Simulation summary

When antimony impurity atoms dissolved in Mo2C (molybdenum hemicarbide) [Pbcn, No. 60] (element-rich limits at μ_i = μ_i(pure element) or where a vacancy formation energy reaches zero, other compounds neglected) is calculated with PBEsol on r2SCAN geometries (remark: not checked against measurements), the equilibrium activation energy for diffusion by the interstitial mechanism, relative to its most stable site (Mo-rich limit) is 4.31 eV and the equilibrium activation energy for diffusion by the interstitial mechanism, relative to its most stable site (C-rich limit) is 4.61 eV.
When lithium impurity atoms dissolved in NiSi2 (nickel disilicide) [Fm-3m, No. 225] (element-rich limits at μ_i = μ_i(pure element) or where a vacancy formation energy reaches zero, other compounds neglected) is calculated with PBEsol on r2SCAN geometries (remark: not checked against measurements), the equilibrium activation energy for diffusion by the interstitial mechanism, relative to its most stable site (Ni-rich limit) is 4.24 eV and the equilibrium activation energy for diffusion by the interstitial mechanism, relative to its most stable site (Si-rich limit) is 3.56 eV.
We ran PBEsol on r2SCAN geometries on titanium impurity atoms dissolved in HfB2 (hafnium diboride) [P6/mmm, No. 191] (element-rich limits at μ_i = μ_i(pure element) or where a vacancy formation energy reaches zero, other compounds neglected) (remark: not checked against measurements; may not be converged with the cell's size; this route is in doubt) and found that its equilibrium activation energy for diffusion by the interstitial mechanism, relative to its most stable site (Hf-rich limit) is 12.87 eV and its equilibrium activation energy for diffusion by the interstitial mechanism, relative to its most stable site (B-rich limit) is 16.11 eV.
When cobalt impurity atoms dissolved in RuSi (ruthenium monosilicide) [Pm-3m, No. 221] (element-rich limits at μ_i = μ_i(pure element) or where a vacancy formation energy reaches zero, other compounds neglected) is calculated with optB86b-vdW on r2SCAN geometries (remark: not checked against measurements; a structure wasn't relaxed in its final electronic state), the equilibrium activation energy for diffusion by the interstitial mechanism, relative to its most stable site (Ru-rich limit) is 5.20 eV and the equilibrium activation energy for diffusion by the interstitial mechanism, relative to its most stable site (Si-rich limit) is 5.80 eV.
When dissolved Na in MoN [Pnma] (rich limits set by the pure elements or spontaneous vacancies, ignoring other compounds) is calculated with PBEsol on r2SCAN geometries (remark: not checked against measurements; the perfect host can distort, which makes this less sure; this route is in doubt), the equilibrium activation energy for diffusion by the interstitial mechanism, relative to its most stable site (Mo-rich limit) is 9.44 eV and the equilibrium activation energy for diffusion by the interstitial mechanism, relative to its most stable site (N-rich limit) is 10.51 eV.
We ran r2SCAN on silver impurity atoms dissolved in NbC (columbium carbide) [Fm-3m, No. 225] (element-rich limits at μ_i = μ_i(pure element) or where a vacancy formation energy reaches zero, other compounds neglected) (remark: not checked against measurements; this route is in doubt) and found that its equilibrium activation energy for diffusion by the interstitial mechanism, relative to its most stable site (Nb-rich limit) is 7.48 eV and its equilibrium activation energy for diffusion by the interstitial mechanism, relative to its most stable site (C-rich limit) is 7.54 eV.
We ran optB86b-vdW on r2SCAN geometries on rhodium impurity atoms dissolved in ZrC (zirconium(IV) carbide) [Fm-3m, No. 225] (element-rich limits at μ_i = μ_i(pure element) or where a vacancy formation energy reaches zero, other compounds neglected) (remark: not checked against measurements) and found that its equilibrium activation energy for diffusion by the interstitial mechanism, relative to its most stable site (Zr-rich limit) is 4.64 eV and its equilibrium activation energy for diffusion by the interstitial mechanism, relative to its most stable site (C-rich limit) is 5.32 eV.
When titanium impurity atoms dissolved in MoC (molybdenum monocarbide) [P-6m2, No. 187] (element-rich limits at μ_i = μ_i(pure element) or where a vacancy formation energy reaches zero, other compounds neglected) is calculated with r2SCAN (remark: not checked against measurements), the equilibrium activation energy for diffusion by the interstitial mechanism, relative to its most stable site (Mo-rich limit) is 9.33 eV and the equilibrium activation energy for diffusion by the interstitial mechanism, relative to its most stable site (C-rich limit) is 9.75 eV.